compound  case  theory  remark  log10[uptake rate on Ru(0001) / uptake rate on SiO2] at 150 °C  log10[uptake rate on Ru(0001) / uptake rate on SiO2] at 250 °C
clean Ru(0001) vs. amorphous SiO2 with 4.1 OH/nm²  initial uptake of tricarbonyl(trimethylenemethane)ruthenium after the inhibitor butylphosphonic acid (100 Pa; a full layer wherever it stays), precursor supplied at 10 Pa  transition-state theory on r2SCAN+rVV10 (no better than guessing on published processes)  this method missed its lab check on sticking probabilities; first steps on ideal surfaces, not a film's selectivity; one patch of a glass that a learned potential made; the reference surface relaxed to a lower form; the slab has a lower form; this approach missed its lab check on selectivity; uptake on Ru(0001) is rough; uptake on SiO2 may be too high  -54.2  -43.8